First-principles data

BiSb5SeTe8 (Cm)
functional: HSEsol
calculated E_g^dir: 0.522 eV

KScSeTe (R3m), (11-20) surface, 6.1 Å film
functional: DFT (r2SCAN)
calculated E_g^dir: 1.283 eV

Ga4InSb5 (I-4), (100) slab, 19.6 Å thick film
functional: HISS+SOC
calculated E_g^dir: 1.237 eV

KGeF2Cl (P21/m), (010) slab, 11.7 Å thick film
functional: vdW-DF-C09
calculated E_g^dir: 3.713 eV

Te2As2S (R-3m), sheet, 3 layers
functional: vdW-DF-cx
calculated E_g^dir: 0.855 eV

In2PAs (Pmc21), (010) surface, 14.6 Å film
functional: HLE17
calculated E_g^dir: 0.923 eV

Bi2Sr2O2Te3 (C2/m), (010) slab, 4.2 Å thick film
functional: HISS+SOC
calculated E_g^dir: 2.130 eV

BiLaO4 (C2/c), (001) slab, 4.1 Å thick film
functional: DFT (r2SCAN)
calculated E_g^dir: 1.644 eV

ZnCuAs (F-43m), (110) slab, 4.1 Å thick film
functional: hybrid DFT (HSE06)
calculated E_g^dir: 0.939 eV

NaF3 (R-3m), (11-20) slab, 3.7 Å thick film
functional: hybrid DFT (HSE06)
calculated E_g^dir: 4.833 eV

InZnNO (Pca21)
functional: hybrid DFT (HSE06)
calculated E_g^dir: 1.349 eV

PtSnO4 (I41md), (110) slab, 9.3 Å thick film
functional: HISS+SOC
calculated E_g^dir: 2.842 eV

MgBeSe2 (Cm), (010) surface, 3.8 Å film
functional: r²SCAN+D3(BJ)-ATM
calculated E_g^dir: 3.928 eV

LuLaO3 (P3m1), (11-20) slab, 5.6 Å thick film
functional: SCAN
calculated E_g^dir: 3.309 eV
experiment: bulk LuLaO3 (perovskite, Pnma): optical gap 5.6 eV

Mg3S2Se (Cc), (010) slab, 12.2 Å thick film
functional: DFT-LDA
calculated E_g^dir: 2.867 eV

LiNa4I5 (Immm), (100) slab, 8.9 Å thick film
functional: HSE12
calculated E_g^dir: 4.597 eV

CdCN2 (R-3m), (11-20) slab, 8.8 Å thick film
functional: sX-LDA
calculated E_g^dir: 2.856 eV

BiBa2KO5 (Immm), (100) slab, 8.6 Å thick film
functional: HISS+SOC
calculated E_g^dir: 3.606 eV

AuRbSeS2 (C2/c)
functional: hybrid DFT (HSE06)
calculated E_g^dir: 2.748 eV

CdAg2SiTe4 (I-42m), (100) slab, 15.7 Å thick film
functional: MS-PBEl
calculated E_g^dir: 1.064 eV

SnGeSTe (Pm), ultrathin sheet, N = 2 layers
functional: DFT (r2SCAN)
calculated E_g^dir: 0.782 eV

GaAl4P2As3 (I-4m2), (100) surface, 7.9 Å film
functional: DFT (PBEsol)
calculated E_g^dir: 1.495 eV

PtK2H4 (P42/mnm), (100) slab, 8.3 Å thick film
functional: DFT-LDA
calculated E_g^dir: 2.854 eV

Zn3Cd2STe4 (R3m)
functional: HISS
calculated E_g^dir: 1.369 eV
harmonic mean of the directional hole effective masses: 0.294 mₑ